DFT results

| Compound | Symmetry | System | Method | Remark | Result |
|---|---|---|---|---|---|
| Ni8N | Fm-3m | (111) surface, 12.3 Å film | HISS | - | largest spin moment on one atom 0.964 μB |
| cubic Lu3TlC | #221 | point defect Sr(Lu), 1/24 substitution | optB88-vdW | - | density of states within about 0.4 eV of the Fermi level 0.471 states/eV per atom |
| MnFeAl2 | - | thin (110)-oriented layer, thickness ~8 Å, V replacing the outermost Al atoms | DFT-PBEsol | doubtful | magnetic moment 0.4 μB per atom |
| orthorhombic TiGe(001) | #63 | film 16.5 angstroms in thickness | DFT-PBEsol | - | work function 4.0 eV |
| B8 MgTe | - | point defect Rh(Mg), 1/18 substitution | DFT (r2SCAN) | - | lattice constant a 4.196 Å; lattice constant c 6.793 Å; mean distance from the doped site to its 6 nearest neighbours 2.857 Å; change in volume per atom -1.371 % |
| orthorhombic Ag3SF2(010) | #71 | film 4.9 angstroms in thickness | DFT (r2SCAN) | - | density of states within about 0.2 eV of the Fermi level 0.244 states/eV per atom |
| cubic Nb2MoRu | #225 | point defect Fe(Mo), 1/8 substitution | DFT-PBEsol | - | substitution energy 0.4 eV |
| monoclinic NaBiHf2O6 | #12 | neutral point defect V(O) (3-fold site), 30-atom simulation cell | DD-r2SCANH | - | computed widest gap near the Fermi level 3.412 eV; computed gap between filled and empty levels 3.412 eV |
| tetragonal MgLa3Ce3Sn | #115 | - | hybrid DFT (HSE06) | - | density of states within about 0.4 eV of the Fermi level 0.806 states/eV per atom; spin polarisation near the Fermi level 0.04 %; largest spin moment on one atom 1.203 μB |
| monoclinic Rb7KH2Cl2Br4 | #8 | - | hybrid DFT (HSE06) | - | computed band gap 4.5 eV |
| tetragonal CaTaNO2 | #140 | - | SOGGA | doubtful: it includes the strain energy of another functional's geometry | formation energy -2.4 eV per atom |
| alpha-Ta5Si3 | #140 | point defect Pb(Si) (9-fold site), dopant: Pb, 8.33% | DFT (r2SCAN) | - | lattice constant a 6.588 Å; lattice constant c 11.93 Å; mean distance from the doped site to its 9 nearest neighbours 2.735 Å; change in volume per atom 2.485 % |